Task: estimate the SevenNet-0+D3(BJ) (machine-learned potential) result for rhombohedral InAlO3 (R3c, rhombohedral).
Answer: C44 79.37 GPa, νH 0.281, longitudinal sound velocity vl (polycrystalline) 6.843 km s⁻¹, transverse wave speed cT in a polycrystalline solid 3.774 km s⁻¹ and θD from elastic constants 575.0 K

Q: What does GFN1-xTB (tight binding) give for cubic C (carbon) (Fd-3m, cubic) (ε_biax = -1% in the (001) plane)?
A: The strain energy per atom is 4.261 meV per atom and the mean biaxial stress (tension positive) is -12.44 GPa.